We ran HSE06 on Si2N2O (space group Cmc21) (+3% biaxial strain in the (001) plane) and found that its calculated band gap is 6.14 eV. We ran HSE06 on cadmium silicon arsenide (space group #122) (keeping the ZnSiAs2 lattice) and found that its calculated band gap is 1.92 eV. As measured, unstrained CdSiAs2 (chalcopyrite, I-42d) has a band gap of 1.55 eV. We ran HSEsol on NaLaAuSb (space group #216) (keeping the NaLaAuBi lattice) and found that its calculated band gap is 0.45 eV. When MgHg2SeTe2 (space group #156) is calculated with r2SCAN, the calculated band gap is 0.00 eV.